DFT results

wurtzite beryllia (space group P63mc), diffusion of interstitial W, path: the lowest for long-range travel within one plane, charge +2 by HSE06 (remark: a rival form or path lies close; the supercell may bias an open shell's anisotropy; not checked against measurements) -> lowest principal value of the saddle's elastic dipole less the ground state's orientation average (positive if it expands the crystal) -7.5 eV, middle principal value of the saddle's elastic dipole less the ground state's orientation average (positive if it expands the crystal) 2.0 eV, highest principal value of the saddle's elastic dipole less the ground state's orientation average (positive if it expands the crystal) 16.3 eV